Simulation summary

formula  symmetry  functional  formation energy per atom [eV/atom]  measured
KHf2Se4  P21/m  r2SCAN+rVV10  -1.58  -
Al2CsSbTe2  P42/mmc  HSE06+D3  -0.66  -
Ti3O5  Cmcm  r²SCAN  -3.23  Ti3O5 (α): formation enthalpy = -2459.1 kJ/mol, or -3.1859 eV/atom (single crystal, 298.15 K)
Cd2CuMo7  C2/m  r²SCAN  0.08  -
Al7Sb2Te8  P1  r2SCAN+rVV10  -0.43  -
B16Cd2PbTi10  P3m1  r²SCAN  -0.92  -
Hf3Sb2  I4/mmm  r²SCAN  -0.41  -
Zn2TeS  R3m  r²SCAN  -0.69  -